DFT results

Within DFT (PBEsol), a (111) superlattice of perovskite SrTiO3 and CaZrO3 (1 and 1 cation planes in turn, stress-free) (remark: not checked against measurements) is found to have an energy with respect to 0.5 SrTiO3 + 0.5 CaZrO3 in their perovskite phases of 120.0 meV per formula unit. Within ωB97M-V//ωB97X-D3(BJ), the gas-phase diatomic RhO dissociating to Rh + O (remark: not checked against measurements; a ground state's spin is unsure; an atom's spin-orbit lowering may be too small) is found to have a ΔE_diss(0 K) of 4.05 eV. gaseous SiFBr3 (name: tribromofluorosilane) was studied in ωB97M-V//ωB97X-D3(BJ), where its ionisation energy (vertical) equals 10.98 eV and its IP_ad equals 10.58 eV. Within RPBE ΔSCF on r²SCAN+rVV10 geometries, an O atom (bonded to N, and to Cu of the surface; one of 2 alike) of intact adsorbed NO2 on clean Cu(111) (surface coverage 1.14 nm⁻²) (remark: not checked against measurements) is found to have an O 1s BE shift from O with 2 bonded H neighbors in H2O vapor (WF of the adsorbate-free surface added) of -3.74 eV. an extra Ru atom in amorphous SiOₓ with x = 1.5 (total charge -1, E_F halfway between the band edges, sample mean over cells with the metal at each cell's lowest-energy site) was studied in r2SCAN meta-GGA (remark: not checked against measurements; the glass is a bond-switching model), where its dissolution energy relative to bulk Ru equals 2.23 eV and its solution energy (atomic Ru reference) equals -4.04 eV. The etch step PF3(g) → F (on 1 Hf) + PF2 (on 1 O) (PF3 breaking its P-F bond) on pristine amorphous HfO2 surface (1.19 nm² slab cell) was studied in r²SCAN+rVV10 (remark: one patch of a glass that a learned potential made), where its q_Bader(O, reacting atom) at the TS equals -1.41 e, its q_Bader(Hf, reacting atom) at the TS equals 2.71 e, its q_Bader(P, reacting atom) at the TS equals 2.32 e and its q_Bader(F, reacting atom) at the TS equals -0.76 e. the gas-phase reaction Ti(OMe)3(OiPr) → Ti(OMe)3 + OiPr was studied in ωB97M-V//PBE0-D3(BJ) (remark: not checked against measurements; unsure, as CCSD(T) disagrees), where its bond dissociation enthalpy at 298 K equals 382.2 kJ/mol, its Gibbs free energy of reaction at 298 K and 1 bar equals 320 kJ/mol, its Gibbs free energy of reaction at 500 K and 1 bar equals 275 kJ/mol and its Gibbs free energy of reaction at 700 K and 1 bar equals 229 kJ/mol. Within transition-state theory on optB88-vdW//r²SCAN+rVV10, Ge2H6 adsorbed on amorphous SiO2 film surface with an areal OH density of 4.1/nm² (in-plane cell area 1.45 nm²) (remark: not checked against measurements; one patch of a glass that a learned potential made; the slab has a lower form) is found to have an Arrhenius activation energy for molecular desorption (250 °C) of 0.62 eV, a log10 k_des (k_des in s⁻¹) for desorption of the intact molecule at 150 °C of 8.3, a log10 k_des (k_des in s⁻¹) for desorption of the intact molecule at 250 °C of 9.8, a log10 k_des (k_des in s⁻¹) for desorption of the intact molecule at 350 °C of 10.7 and a log10 k_des (k_des in s⁻¹) for desorption of the intact molecule at 450 °C of 11.4.